First-principles data

Within DFT-LDA, Al₃PAsSb in Cm (remark: doubtful) is found to have a hole mass (harmonic mean over directions) of 0.412 m_e.

CuBiO₂ in Immm ((010)-plane biaxial strain: -1.5%) was studied in r²SCAN, where its hole mass (harmonic mean over directions) equals 1.358 m_e, its energy relative to the unstrained cell equals 4.944 meV/atom and its mean in-plane stress, positive in tension equals -3.002 GPa.

SnO₂ in P4₂/nmc was studied in r²SCAN (remark: doubtful: two programs disagree under PBEsol), where its hole mass (harmonic mean over directions) equals 1.079 m_e.

Tl3AsO3 in R3m was studied in r²SCAN, where its hole mass (harmonic mean over directions) equals 1.027 m_e.

BaFCl in P4/nmm was studied in PW91, where its hole mass (harmonic mean over directions) equals 1.813 m_e.

SiC in P3m1 ([0001] axis strained by +3%, remaining dimensions unchanged) was studied in GFN1-xTB (tight binding), where its hole mass (harmonic mean over directions) equals 0.902 m_e, its energy relative to the unstrained cell equals 13.72 meV/atom and its uniaxial stress, positive in tension equals 12.62 GPa. When unstrained SiC (α, P63mc) is measured, the hole mass is 1 m_e (weighted average).

Within r²SCAN, ordered Ge₀.₂₅Si₀.₇₅O₂ in Fmm2 (12 GPa) (remark: doubtful) is found to have a hole mass (harmonic mean over directions) of 1.944 m_e.

Mo₂WS₅Se in P3m1 was studied in DFT-LDA, where its hole mass (harmonic mean over directions) equals 0.743 m_e.

InGa₂P₃ in R3 (cell parameters taken from InGa₂As₃) was studied in GGA-PBEsol, where its hole mass (harmonic mean over directions) equals 0.096 m_e.

Within GGA-PBEsol, GaB2Al3N6 in P31m is found to have a hole mass (harmonic mean over directions) of 0.705 m_e.

ordered Sn₀.₂Ge₀.₄Si₀.₄ in Cm was studied in TPSS (remark: doubtful: the gap is so narrow that the bands may be inverted), where its hole mass (harmonic mean over directions) equals 0.106 m_e.

Zn₃SeTe₂ in Imm2 was studied in TPSS, where its hole mass (harmonic mean over directions) equals 0.219 m_e.

A 2D sheet of ordered MoS₁.₅Te₀.₅ (biaxial strain ε∥ = +1.5%) was studied in GGA-PBE, where its hole mass (harmonic mean over directions) equals 2.784 m_e.

LiOH in P4/nmm ((001)-plane biaxial strain: +1%) was studied in r2SCAN+D4, where its hole mass (harmonic mean over directions) equals 1.890 m_e, its energy relative to the unstrained cell equals 0.290 meV/atom and its mean in-plane stress, positive in tension equals 0.781 GPa.

Within PBE+D3(BJ), ordered W₀.₅Mo₀.₅SSe in P3m1 (-1% uniaxial deformation along [112̄0]) (remark: doubtful: the gap is so narrow that the bands may be inverted) is found to have a hole mass (harmonic mean over directions) of 1.023 m_e.

ordered Ba₀.₅Sr₀.₅TiO₃ in Pmm2 (+1.6% uniaxial deformation along [001]) was studied in r²SCAN (remark: doubtful), where its hole mass (harmonic mean over directions) equals 1.232 m_e.

LaNbO₄ in Cmmm was studied in GGA-PBEsol, where its hole mass (harmonic mean over directions) equals 1.301 m_e.

W2Mo2S3Se5 in P3m1 was studied in PBE+D3(BJ), where its hole mass (harmonic mean over directions) equals 1.031 m_e.

HfSi₄C₅ in I4̄m2 was studied in TASK (remark: doubtful), where its hole mass (harmonic mean over directions) equals 0.615 m_e.

SrMg2F6 in P-3m1 was studied in GGA-PBEsol, where its hole mass (harmonic mean over directions) equals 3.086 m_e.

Within rSCAN, Ba₂SrTi₃O₉ in Cm is found to have a hole mass (harmonic mean over directions) of 1.221 m_e.

Within GFN1-xTB (tight binding), ordered Ge₀.₅Si₂.₅N₄ in Pm is found to have a hole mass (harmonic mean over directions) of 1.837 m_e.

Within GGA-PBE, BaMgHfZrO₆ in Pmmm (remark: doubtful) is found to have a hole mass (harmonic mean over directions) of 1.418 m_e.

ordered Ba₀.₅Ca₀.₅HfO₃ in P4/mmm was studied in WC (remark: doubtful), where its hole mass (harmonic mean over directions) equals 1.235 m_e.